Calculated properties

Compound & Symmetry & Theory & Result \\
\hline
BaMg$_{6}$Ag$_{2}$ & P4/mmm & r2SCAN meta-GGA & avg. Bader vol. (Ba) 29.2 Å^3; avg. Bader vol. (Mg) 18.7 Å^3; avg. Bader vol. (Ag) 41.3 Å^3 \\
BaLaAg$_{2}$ & P2$_{1}$/m & r2SCAN meta-GGA & avg. Bader vol. (Ba) 30.8 Å^3; avg. Bader vol. (La) 28.9 Å^3; avg. Bader vol. (Ag) 33.6 Å^3 \\
FrBa$_{2}$Zn$_{2}$F$_{9}$ & R3m & r2SCAN meta-GGA & avg. Bader vol. (Fr) 30.0 Å^3; avg. Bader vol. (Ba) 23.4 Å^3; avg. Bader vol. (Zn) 8.7 Å^3; avg. Bader vol. (F) 13.6 Å^3 \\
C$_{14}$H$_{12}$MnNO$_{3}$ & P$\bar{1}$ & r²SCAN+rVV10 & avg. Bader vol. (N) 10.9 Å^3; avg. Bader vol. (H) 6.6 Å^3; avg. Bader vol. (Mn) 9.0 Å^3; avg. Bader vol. (C) 9.9 Å^3; avg. Bader vol. (O) 19.7 Å^3 \\
BiAsO4 & I41/a & r2SCAN meta-GGA & avg. Bader vol. (Bi) 16.3 Å^3; avg. Bader vol. (As) 7.1 Å^3; avg. Bader vol. (O) 13.2 Å^3 \\
Sr$_{2}$Cu(SeO$_{3}$)$_{3}$ & P$\bar{1}$ & r2SCAN meta-GGA & avg. Bader vol. (Sr) 17.1 Å^3; avg. Bader vol. (Cu) 9.8 Å^3; avg. Bader vol. (Se) 15.6 Å^3; avg. Bader vol. (O) 14.8 Å^3 \\
KCaHF2 & P4/mmm & r2SCAN meta-GGA & avg. Bader vol. (K) 22.1 Å^3; avg. Bader vol. (Ca) 12.1 Å^3; avg. Bader vol. (H) 16.2 Å^3; avg. Bader vol. (F) 17.9 Å^3 \\
La3Rh2Pd2Sn4 & Immm & r2SCAN meta-GGA & avg. Bader vol. (La) 23.3 Å^3; avg. Bader vol. (Rh) 21.2 Å^3; avg. Bader vol. (Pd) 26.3 Å^3; avg. Bader vol. (Sn) 25.2 Å^3 \\
Sb$_{2}$As & C2/m & r²SCAN+rVV10 & avg. Bader vol. (Sb) 27.4 Å^3; avg. Bader vol. (As) 24.5 Å^3 \\
ScMg$_{2}$Au$_{4}$Zn & R$\bar{3}$m & r2SCAN meta-GGA & avg. Bader vol. (Sc) 10.6 Å^3; avg. Bader vol. (Mg) 5.7 Å^3; avg. Bader vol. (Au) 26.4 Å^3; avg. Bader vol. (Zn) 12.9 Å^3 \\
lithium cobalt phosphate & Pnma & r²SCAN+U & avg. Bader vol. (Li) 3.1 Å^3; avg. Bader vol. (Co) 9.6 Å^3; avg. Bader vol. (P) 2.8 Å^3; avg. Bader vol. (O) 13.9 Å^3 \\
ScIr$_{5}$Al$_{4}$ & P4/mmm & r2SCAN meta-GGA & avg. Bader vol. (Sc) 9.7 Å^3; avg. Bader vol. (Ir) 22.9 Å^3; avg. Bader vol. (Al) 4.2 Å^3 \\